{"formula": "SrPbV2O8", "sg": "P-3, trigonal", "xc": "rMGGAC", "computed band gap [eV]": 3.16}
{"formula": "zirconium(IV) sulfide", "sg": "Fd-3m, cubic", "xc": "SCAN", "remark": "doubtful: it includes the strain energy of another functional's geometry", "formation energy [eV per atom]": -1.85, "experimental value": "ZrS2 (P-3m1): formation enthalpy -138 kcal/mol (298 K)"}